Computed values

[r2SCAN meta-GGA] amorphous InZnO_x (In/Zn = 1/2), O atom (bonded to 1 In and 3 Zn; 3.15 Å from the defect) at an O vacancy (charge +2; the missing O was bonded to 1 In and 3 Zn; nearest metals In at 2.3 Å, Zn at 2.4 Å, Zn at 2.5 Å, Zn at 2.7 Å and Zn at 3.3 Å) (remark: such values missed their lab check; a learned potential made the glass): C_Q (e²qQ/h) of ¹⁷O = -1.94 MHz, quadrupolar asymmetry = 0.54
[r2SCAN meta-GGA] quartz (silica) (space group P3_221, trigonal), C(Si)–Zr(Si) pair, charge 0 (remark: such values missed their lab check): O 1s binding energy shift relative to defect-free bulk in the initial-state approximation (single atom 3.2 Å from the defect centre) = -0.31 eV, Si 2p binding energy shift relative to defect-free bulk in the initial-state approximation (single atom 3.2 Å from the defect centre) = 0.24 eV, Si 2p binding energy shift relative to defect-free bulk in the initial-state approximation (single atom 3.5 Å from the defect centre) = 0.23 eV, Si 2p binding energy shift from the defect-free crystal in the initial-state approximation, for one atom 3.8 Å from the defect centre (lower value of 2 site types at this distance) = -0.22 eV, initial-state ΔEB(Si 2p) w.r.t. perfect crystal (one atom at r = 3.8 Å from defect center, higher-valued of 2 site types at this r) = 0.12 eV, O 1s binding energy shift relative to defect-free bulk in the initial-state approximation (single atom 4.1 Å from the defect centre) = 0.12 eV
[B2GP-PLYP-D3(BJ)//ωB97X-D3(BJ)] gas-phase dissociative ionization e⁻ + Zr(NMe2)2(OH) → Zr(NMe2)2⁺ + OH + 2 e⁻ (remark: not checked against measurements): thermochemical onset at 0 K = 11.01 eV
[LAK on r2SCAN geometries] amorphous In-Ga oxide (In:Ga = 1:5), H atom (neighbours Ga at 1.57 Å (which has 3 O), In at 2.10 Å (5 O); nearest O at 2.56 and 2.56 Å) at an O vacancy holding one H (charge 0; as H on metal; the missing O was bonded to 1 In and 2 Ga; nearest metals Ga at 1.8 Å, In at 2.1 Å, Ga at 2.7 Å, Ga at 3.5 Å and Ga at 3.6 Å) (remark: a learned potential made the glass; it may ionize in a larger cell; this form is never the stable one in HSE06): spin-up minus spin-down s-electron count in the atomic PAW sphere = 0.003 electrons
[HSE06 ΔSCF on r2SCAN+rVV10 geometries] monoclinic HfO2(-111) hydroxylated to 2.3 bridged and 2.3 terminal OH groups/nm², Cl atom (bonded to Hf of the surface; accepting an H bond from O) of reacted ZrCl4 (split into Cl3Zr (on Hf and O) and Cl (on Hf)), coverage 0.76 per nm² (remark: its lab check passed, but had no case like this; other products may be lower): Cl 2p3/2 BE (vs. E_vac of the adsorbate-free surface, one-point calibration to experiment) = 202.57 eV
[r2SCAN meta-GGA] an extra Mo atom in amorphous In2O3, Fermi level at mid-gap (remark: not checked against measurements; a learned potential made the glass; the cell was lower at charge +5, which isn't counted): lowest-energy charge state = 6 e
[PBE0-D3(BJ)//ωB97X-D3(BJ)] gas-phase dissociative ionization e⁻ + SnH3(SiMe3) → SnH2(SiMe3) + H⁺ + 2 e⁻ (remark: not checked against measurements): thermochemical onset at 0 K = 16.64 eV
[one-shot HSE06 on r2SCAN+rVV10 orbitals and geometries] unsupported orthorhombic TiO2(110) film (α-PbO2 type, Pbcn, 3 cation layers), indexed on a 4.5 × 5.5 × 4.9 Å cell, bare (remark: not checked against measurements; one-shot gaps come out too wide in this compound; the k-mesh can miss a band edge): electron affinity from the bulk CBM, averaged over both surfaces = 3.58 eV
[TASK on r2SCAN geometries] In2O3 (Ia-3) with Ga on 6.25% of the In sites (1.9×10²¹ cm⁻³), periodic array of neutral dopants, site beside 6 O, at the undoped r2SCAN lattice, site symmetry -3, no spin-orbit coupling (remark: not checked against measurements; another form is close in energy, and other methods may prefer it): free carriers per dopant in the host bands = 0.00
[scalar-relativistic ωB97M-V] isolated Sb⁰–Tl⁰ atom pair, lowest electronic state found, relative to the separate atoms (remark: not checked against measurements): two-body interaction energy at 0.9 Å separation = 561.4 eV, two-body interaction energy at 1 Å separation = 357.3 eV, two-body interaction energy at 1.1 Å separation = 227.8 eV
[optB88-vdW//r2SCAN+rVV10] clean W(110), reaction Mo(CO)6 → Mo(CO)5* + CO*, 1.13 nm² cell (remark: not checked against measurements): energy of the adsorbed products relative to the separated reactants, with surface annealing = -5.06 eV
[optB86b-vdW on r2SCAN geometries] trigonal ditungsten carbide (W2C) (space group P-31m, trigonal), Cu solute, rich limits set by the pure elements or spontaneous vacancies, ignoring other compounds (remark: not checked against measurements): equilibrium activation energy for diffusion by the interstitial mechanism, relative to its most stable site (W-rich limit) = 3.84 eV, equilibrium activation energy for diffusion by the interstitial mechanism, relative to its most stable site (C-rich limit) = 3.91 eV
[r2SCAN meta-GGA] cubic carbon (C) (space group Fd-3m, cubic), vacancy-assisted diffusion of substitutional As on C sites, path: the lowest for long-range travel, charge -1 (remark: depends on the cell's size): migration barrier Em = 8.45 eV
[rev-vdW-DF2] CHCHN surface species on a NiSi2(111) slab with silicon termination: minimum adsorbate–surface C–Si distance = 1.85 Å, minimum adsorbate–surface N–Si distance = 1.72 Å, minimum adsorbate–surface N–Ni distance = 2.04 Å, maximum C–H bond distance in the adsorbate = 1.10 Å, C–C bond distance in the adsorbate = 1.37 Å, C–N bond length in the adsorbate = 1.37 Å
[r2SCAN with semicore states] amorphous Ga-Zn oxide (Ga:Zn = 1:1), O atom (bonded to 2 Ga and 1 Zn at 1.87 to 1.89 Å), defect-free, quenched sample 2 (remark: such values missed their lab check; a learned potential made the glass): C_Q (e²qQ/h) of ¹⁷O = 4.95 MHz
[HSE06 on r2SCAN geometries (VASP)] cubic indium phosphide (InP) (space group F-43m, cubic), Sb_P at the (111) intrinsic stacking fault, charge 0 (remark: not checked against measurements): E_seg at the site nearest the fault plane, negative for binding = -0.002 eV